First-principles data

We ran rev-vdW-DF2 on CH3OH on O-precovered Mo(110) (6.2 O/nm²) (in-plane cell area 1.12 nm²) and found that its shortest adsorbate-to-substrate O–Mo bond distance is 2.29 Å, its C–H bond distance in the adsorbate is 1.10 Å, its C–O bond distance in the adsorbate is 1.45 Å and its O–H bond distance in the adsorbate is 0.99 Å.